{"compound": "orthorhombic barium cuprate (BaCuO2)", "space_group": "#65", "method": "TM", "electronic density of states near the Fermi level (within about 0.4 eV) [states/eV per atom]": 0.233}
{"compound": "rhombohedral SrCaPt3Cu", "space_group": "#160", "method": "r2SCAN+SOC", "electronic density of states near the Fermi level (within about 0.4 eV) [states/eV per atom]": 0.465}
{"compound": "orthorhombic NiGe", "space_group": "Pnma", "method": "rev-vdW-DF2", "electronic density of states near the Fermi level (within about 0.4 eV) [states/eV per atom]": 0.344}
{"compound": "IrB2", "space_group": "Pmmn", "method": "DFT-r2SCAN", "electronic density of states near the Fermi level (within about 0.4 eV) [states/eV per atom]": 0.257}
{"compound": "monoclinic NbTa2C3", "space_group": "#12", "method": "r2SCAN+SOC", "electronic density of states near the Fermi level (within about 0.4 eV) [states/eV per atom]": 0.318}
{"compound": "orthorhombic Nb8AsP7", "space_group": "#35", "system": "at 12 GPa", "method": "DFT-PBEsol", "electronic density of states near the Fermi level (within about 0.4 eV) [states/eV per atom]": 0.224}
{"compound": "monoclinic FeIr3", "space_group": "#10", "method": "PBEsol+SOC", "electronic density of states near the Fermi level (within about 0.4 eV) [states/eV per atom]": 1.055, "largest atomic spin magnetic moment [Bohr magnetons]": 2.633, "largest magnitude of the atomic orbital moment μL [Bohr magnetons]": 0.096}
{"compound": "orthorhombic La3HfSc2Ga6", "space_group": "#65", "method": "DFT-HSE06", "electronic density of states near the Fermi level (within about 0.4 eV) [states/eV per atom]": 0.465, "highest Gamma-point phonon wavenumber of the calculated cell [cm^-1]": 225.6}
{"compound": "tetragonal Mg5CdPt4Au2", "space_group": "#139", "system": "at 10 GPa", "method": "WC", "electronic density of states near the Fermi level (within about 0.4 eV) [states/eV per atom]": 0.237}
{"compound": "trigonal Mo2CuAl9", "space_group": "#149", "method": "vdW-DF-C09", "electronic density of states near the Fermi level (within about 0.4 eV) [states/eV per atom]": 0.476}
{"compound": "tetragonal Nb2IrPt5", "space_group": "#139", "method": "DFT-HSE06", "electronic density of states near the Fermi level (within about 0.4 eV) [states/eV per atom]": 0.696, "GH [GPa]": 110.0, "VRH Young's modulus [GPa]": 293.2, "highest Gamma-point phonon wavenumber of the calculated cell [cm^-1]": 175.3, "enthalpy of mixing ΔH_mix from the Pm-3m end members NbIr3 and NbPt3 [meV/atom]": -12.86, "Poisson's ratio (Voigt–Reuss–Hill average)": 0.332}
{"compound": "CaLa3Al8", "space_group": "P3m1", "method": "DFT (LDA)", "electronic density of states near the Fermi level (within about 0.4 eV) [states/eV per atom]": 0.614}
{"compound": "tetragonal W2Mo2Si7Ge", "space_group": "#107", "system": "at 1.5 GPa", "method": "HISS+SOC", "electronic density of states near the Fermi level (within about 0.4 eV) [states/eV per atom]": 0.056}
{"compound": "VZr2S6", "space_group": "P-31m", "method": "r2SCAN+D3(BJ)", "electronic density of states near the Fermi level (within about 0.4 eV) [states/eV per atom]": 0.354, "electron spin polarization in an energy window around EF [%]": 85.47, "largest atomic spin magnetic moment [Bohr magnetons]": 1.167}
{"compound": "tetragonal Zn4In3HgAl4", "space_group": "#107", "method": "DFT-HSE06", "remark": "doubtful", "electronic density of states near the Fermi level (within about 0.4 eV) [states/eV per atom]": 0.280}
{"compound": "orthorhombic Sc3Ti2GaCo6", "space_group": "#71", "method": "DFT-PBEsol", "electronic density of states near the Fermi level (within about 0.4 eV) [states/eV per atom]": 0.637, "electron spin polarization in an energy window around EF [%]": 19.04, "GH [GPa]": 61.84, "VRH Young's modulus [GPa]": 163.4, "highest Gamma-point phonon wavenumber of the calculated cell [cm^-1]": 326.2, "largest atomic spin magnetic moment [Bohr magnetons]": 0.448}
{"compound": "tetragonal Mg4Mn4Si3Ge", "space_group": "#107", "system": "+1% uniaxial strain along [110]", "method": "DFT-r2SCAN", "remark": "not the ground state; doubtful: the cells may be in different spin or electronic states, so their differences needn't come from the stated change", "electronic density of states near the Fermi level (within about 0.4 eV) [states/eV per atom]": 0.516, "electron spin polarization in an energy window around EF [%]": -0.78, "largest atomic spin magnetic moment [Bohr magnetons]": 3.230, "strain energy [meV/atom]": -1.366, "uniaxial stress (+ tensile, − compressive) [GPa]": -1.555}
{"compound": "cubic NiZnAs", "space_group": "#216", "method": "DFT (LDA)", "electronic density of states near the Fermi level (within about 0.4 eV) [states/eV per atom]": 0.384}
{"compound": "orthorhombic Mg3Ta2NbPt6", "space_group": "#65", "method": "r2SCAN+SOC", "electronic density of states near the Fermi level (within about 0.4 eV) [states/eV per atom]": 0.391, "enthalpy of mixing ΔH_mix from the P4/mmm end members MgTaPt2 and MgNbPt2 [meV/atom]": -1.885}
{"compound": "tau-MnAl", "space_group": "P4/mmm", "method": "optB88-vdW", "electronic density of states near the Fermi level (within about 0.4 eV) [states/eV per atom]": 0.627, "electron spin polarization in an energy window around EF [%]": -33.25, "largest atomic spin magnetic moment [Bohr magnetons]": 2.357, "expt.": "MnAl (τ, P4/mmm): ordered moment = 1.94 μB (for Mn)"}
{"compound": "Zr2PdAs3", "space_group": "P-4m2", "method": "BEEF-vdW", "electronic density of states near the Fermi level (within about 0.4 eV) [states/eV per atom]": 0.459}
{"compound": "orthorhombic TiIrRhPt", "space_group": "#47", "method": "DFT-HSE06", "electronic density of states near the Fermi level (within about 0.4 eV) [states/eV per atom]": 0.334, "highest Gamma-point phonon wavenumber of the calculated cell [cm^-1]": 260.3, "enthalpy of mixing ΔH_mix from the P4/mmm end members TiIrPt2 and TiIrRh2 [meV/atom]": -54.76}
{"compound": "Zr6Ta3Ir2Rh", "space_group": "Cmmm", "system": "+2.25% biaxial strain in the (100) plane", "method": "DFT-PBEsol", "electronic density of states near the Fermi level (within about 0.4 eV) [states/eV per atom]": 0.902, "strain energy [meV/atom]": 13.17, "direction-averaged in-plane stress σip (positive for tension) [GPa]": 4.911}
{"compound": "cubic Ca4Pt", "space_group": "#221", "method": "DFT-HSE06", "electronic density of states near the Fermi level (within about 0.4 eV) [states/eV per atom]": 0.549, "highest Gamma-point phonon wavenumber of the calculated cell [cm^-1]": 245.6}
{"compound": "monoclinic Ti2WAl3", "space_group": "#10", "method": "r2SCAN+SOC", "electronic density of states near the Fermi level (within about 0.4 eV) [states/eV per atom]": 0.580}
{"compound": "Ca2N2H", "space_group": "C2/c", "method": "BEEF-vdW", "electronic density of states near the Fermi level (within about 0.4 eV) [states/eV per atom]": 0.384}
{"compound": "Ti2V3Fe", "space_group": "R-3m", "method": "AM05", "electronic density of states near the Fermi level (within about 0.4 eV) [states/eV per atom]": 1.079}
{"compound": "monoclinic LaNi", "space_group": "#11", "method": "DFT (LDA)", "electronic density of states near the Fermi level (within about 0.4 eV) [states/eV per atom]": 0.875}
{"compound": "monoclinic NbSn2PtSe8", "space_group": "#10", "system": "on the lattice of NbSn2PtS8", "method": "r2SCAN+D3(BJ)", "electronic density of states near the Fermi level (within about 0.4 eV) [states/eV per atom]": 0.304}
{"compound": "trigonal MnCdZnO3", "space_group": "#164", "system": "on the lattice of MgCdZnO3", "method": "r2SCAN+rVV10", "electronic density of states near the Fermi level (within about 0.4 eV) [states/eV per atom]": 0.222, "electron spin polarization in an energy window around EF [%]": 97.77, "largest atomic spin magnetic moment [Bohr magnetons]": 4.347}
{"compound": "cubic ZnGa3N4", "space_group": "#215", "method": "DFT-PBEsol", "electronic density of states near the Fermi level (within about 0.4 eV) [states/eV per atom]": 0.441, "highest Gamma-point phonon wavenumber of the calculated cell [cm^-1]": 654.2, "enthalpy of mixing ΔH_mix from the F-43m end members ZnN and GaN [meV/atom]": 18.95}
{"compound": "monoclinic Y6Sb3AsSe2", "space_group": "#5", "method": "HSE12s", "electronic density of states near the Fermi level (within about 0.4 eV) [states/eV per atom]": 0.271, "enthalpy of mixing ΔH_mix from the Immm end members Y3Sb2Se and Y3As2Se [meV/atom]": 10.23}